Computed values

r²SCAN+rVV10//rev-vdW-DF2 run on CH3CHC adsorbed on the Pt (111) facet (remark: the same calculation in rev-vdW-DF2 missed its lab check) finished: formation energy (against CH4(g) and H2(g)) = 2.01 eV
r²SCAN+rVV10 run on CF2 adsorbed on hydroxylated hexagonal La2O3(0001), with 10.0 OH per nm², coverage 0.83 per nm², intact (remark: one of several forms of this termination; the surface is metastable, as it has a lower form; at best metastable, as a reacted form is lower in r2SCAN+rVV10; a bond of the surface opens) finished: shortest bond from adsorbate C to surface La = 2.83 Å, shortest bond from adsorbate C to surface O = 1.41 Å, shortest hydrogen bond (O-H···F, from the surface's H to the acceptor) = 2.10 Å, largest change in C-F bond length on adsorption = 0.133 Å
transition-state theory on HSE06-D3(BJ)//r²SCAN+rVV10 run on clean Si(100)-p(2×2) with buckled dimers, reaction PCl3 → PCl2* + Cl*, 1.18 nm² slab cell, gas phase at 10 Pa (remark: r2SCAN+rVV10 missed its lab check on sticking probabilities; an upper limit; no saddle was found) finished: log10 of the net rate per site in s⁻¹, ignoring competing reactions (150 °C) = 4.3, log10 of the net rate per site in s⁻¹, ignoring competing reactions (250 °C) = 4.3, log10 of the net rate per site in s⁻¹, ignoring competing reactions (350 °C) = 4.3, log10 of the net rate per site in s⁻¹, ignoring competing reactions (450 °C) = 4.2
rev-vdW-DF2 run on unmodified silver (111), ordered monolayer of the thiol C12H10S (R-SH → RS* + ½ H2, R = biphenyl-4-yl), surface density 3.97 molecules per nm², 2 in each cell (remark: not checked against measurements) finished: work function of the uncoated surface = 4.80 eV
PBEsol ΔSCF on r²SCAN geometries run on zinc(II) oxide, tantalum-for-zinc substitution, charge +3, atom: Zn with 3 O at 1.90 Å, 5.4 Å from the defect (remark: such values missed their lab check, which had only other elements) finished: core-level Zn 2p binding-energy shift (relative to the perfect crystal) = 1.57 eV
rev-vdW-DF2 run on CHCHCHCCH adsorbed on Si-terminated IrSi(011) (axes b < a < c) finished: net Bader charge on the adsorbate = -1.53 e, work function change on adsorption (one adsorbate per 1.57 nm²) = -0.28 eV, highest harmonic wavenumber of the adsorbate = 3028 cm-1
r²SCAN+rVV10 run on 0.25 ML O(hcp)/Ru(0001) in the (2×2) phase, reaction Ru(EtCp)2 → C14H17Ru* + H* (by C-H scission, on the surface's metal atoms; Ru(EtCp)2 = bis(ethylcyclopentadienyl)ruthenium), surface cell area 1.01 nm² (remark: this method missed its lab check on barriers) finished: transition-state energy (relative to the separated reactants) = -1.10 eV
transition-state theory on r²SCAN+rVV10 run on hydroxylated bixbyite In2O3(111), with 3.4 bridging OH per nm², reaction O-ZnEt* + H2O → O-Zn(OH)* + C2H6 (co-reactant's ligand exchange; following O-H* + ZnEt2 → O-ZnEt* + C2H6; the grafted Zn is bonded to one O and one OH of the surface), 1.78 nm² cell (remark: this method missed its lab check on barriers) finished: log10 of the rate constant of crossing the barrier in s⁻¹ (from the adsorbed state, 400 °C) = 4.6
PBE0-D3(BJ)//ωB97X-D3(BJ) run on the gas-phase ion-pair formation e⁻ + SiClBr → SiCl⁺ + Br⁻ + e⁻ (remark: not checked against measurements) finished: thermochemical threshold energy at 0 K = 7.92 eV
r²SCAN with semicore states run on InGaZnO4 with an amorphous structure, O atom (bonded to 1 In and 2 Ga at 1.86 to 2.21 Å), melt-quench model no. 8, without defects (remark: such values missed their lab check; a learned potential made the glass) finished: quadrupole coupling C_Q of ¹⁷O = -3.55 MHz
PBEsol ΔSCF on r²SCAN geometries run on α-quartz silicon dioxide [P3221], hafnium–carbon defect pair (Hf_Si–C_Si), charge 0, atom: C with 4 O at 1.36 to 1.41 Å, part of the defect (remark: such values missed their lab check) finished: core-level C 1s binding-energy shift (relative to C on Si's site at charge 0) = -0.53 eV
transition-state theory on PBEsol with r²SCAN+rVV10's prefactor run on Pt adatom on Al(111) (remark: the same calculation in r2SCAN+rVV10 missed its lab check on barriers; only a scale, as the barrier is under 3 kT) finished: rate per path of hopping in the easiest direction (25 °C) = 1.8e+11 s⁻¹, rate per path of hopping in the easiest direction (100 °C) = 3.1e+11 s⁻¹, rate per path of hopping in the easiest direction (250 °C) = 5.6e+11 s⁻¹, rate per path of hopping in the easiest direction (400 °C) = 7.8e+11 s⁻¹
PBEsol + transition-state theory with r²SCAN vibrations run on Al3Y [P63/mmc], vacant aluminum site (remark: the same calculation in r2SCAN missed its lab check on diffusion in compounds) finished: log10 of the defect's own diffusion coefficient in cm²/s at 300 °C (along c) = -9.1
r2SCAN run on a-In–Ga–Zn–O with cation ratio In:Ga:Zn = 2:1:2, In atom (bonded to 5 O; 3.33 Å from the defect) at an O vacancy holding one H (charge -1; as H on metal; the missing O was bonded to 2 Ga and 1 Zn; nearest metals Zn at 1.7 Å, Ga at 1.8 Å, Ga at 2.6 Å, Zn at 2.9 Å and In at 3.2 Å) (remark: not checked against measurements; a learned potential made the glass; it may ionize in a larger cell; metals trap two of the electrons, and in HSE06 such forms are almost never as stable as charge +1; includes a lasting rearrangement of the glass; without the cell's charged background, about 0.2 eV higher per unit of positive charge; with the core hole its sign may differ) finished: initial-state In 1s binding-energy shift (relative to its element's mean in the defect-free film) = 0.35 eV, initial-state In 1s binding-energy shift (relative to the same atom without the defect) = -0.07 eV
rev-vdW-DF2 run on bare α-Al2O3(0001), ordered monolayer of the amine C18H39N (R-NH2 → RNH2*, R = octadecyl), 2.56 molecules per nm², 1 per cell finished: number of gauche bonds in the tails = 0 per cell, mean number of bonds to the surface = 1 per molecule, bond length from the molecule's N to the surface's Al = 1.98 Å
optB88-vdW//rev-vdW-DF2 run on reaction Ti(N(CH3)2)3(NH3)(Cp)* → Ti(N(CH3)2)3(Cp)* + NH3* on N/Ti-terminated TiN(100) (remark: the same calculation in rev-vdW-DF2 missed its lab check; only an estimate, as no saddle converged) finished: activation barrier from the adsorbed reactant = 0.28 eV
r2SCAN run on a-In–Ga–Zn–O with cation ratio In:Ga:Zn = 4:1:1, O atom (bonded to 3 In and 1 Ga; 2.57 Å from the defect) at an O vacancy holding two H (charge 0; as two H on metals; the missing O was bonded to 4 In; nearest metals In at 2.2 Å, In at 2.2 Å, In at 2.2 Å, In at 2.3 Å and In at 3.7 Å) (remark: such values missed their lab check; a learned potential made the glass; includes a lasting rearrangement of the glass) finished: quadrupole coupling C_Q of ¹⁷O = -2.38 MHz, field-gradient asymmetry η = 0.27
DD-PBE0 on HSE06 geometries run on 4H-carborundum [P63mc], nitrogen–boron defect pair (N_C–B_C), 4H polytype, charge +1, spin 1/2, on the hexagonal site of C and the quasi-cubic site of C, about C1 symmetry finished: net spin on all the B atoms = 0.30 electrons, net spin on all the C atoms = 0.50 electrons, net spin on all the N atoms = 0.00 electrons, net spin on all the Si atoms = 0.20 electrons
PBEsol run on wurtzite AlN with Mg on 4.17% of the cation sites and O on 4.17% of the anion sites, zero external stress, random alloy modelled by one Al46Mg2N46O2 SQS (remark: not checked against measurements) finished: lattice constant a = 3.122 Å, lattice constant c = 4.986 Å
B2GP-PLYP-D3(BJ)//ωB97X-D3(BJ) run on the gas-phase dissociation Si(OH)(OtBu)3 → Si(OH)(OtBu)2 + OtBu (remark: not checked against measurements) finished: bond dissociation energy at 0 K = 5.45 eV
r2SCAN run on amorphous oxide of In and Ga in the atomic ratio 3:1, Ga atom (bonded to 4 O at 1.81 to 1.91 Å), melt-quench model no. 1, without defects (remark: such values missed their lab check; a learned potential made the glass) finished: quadrupole coupling C_Q of ⁷¹Ga = -14.1 MHz, field-gradient asymmetry η = 0.60
r²SCAN+rVV10 run on P adsorbed on free-standing single-layer 2H-WS2 (remark: the same atoms are lower as another defect; such values missed their lab check) finished: transition level above valence band (+1/0) = 0.25 eV, transition level below conduction band (+1/0) = 1.73 eV, transition level relative to the vacuum level (+1/0) = -5.71 eV, transition level above valence band (0/-1) = 1.76 eV, transition level below conduction band (0/-1) = 0.21 eV, transition level relative to the vacuum level (0/-1) = -4.19 eV
r²SCAN+rVV10 run on hydrogen-covered Si0.25Ge0.75 (001) surface with 2×1 periodicity, apart from the reaction site, reaction Si2H6(g) → SiH3* + SiH3* (dissociative adsorption) at the two atoms of one dimer (bare Si and bare Si), 2.51 nm² supercell (remark: one random arrangement of the alloy) finished: Si-Si distance at the transition state (a bond that the reaction forms, shorter of two) = 2.58 Å, Si-Si distance at the transition state (a bond that the reaction forms, longer of two) = 2.90 Å, Si-Si distance at the transition state (a bond that the reaction breaks) = 2.46 Å, lower bound on the transition state's imaginary frequency = 238 cm-1
r2SCAN run on a-In–Ga–Zn–O with cation ratio In:Ga:Zn = 10:1:1, O atom (bonded to 4 In; 2.69 Å from the defect) at an O vacancy holding one H (charge +1; as H on metal; the missing O was bonded to 4 In; nearest metals In at 2.1 Å, In at 2.2 Å, In at 2.3 Å, In at 2.6 Å and In at 3.5 Å) (remark: such values missed their lab check; a learned potential made the glass) finished: quadrupole coupling C_Q of ¹⁷O = 2.27 MHz, field-gradient asymmetry η = 0.75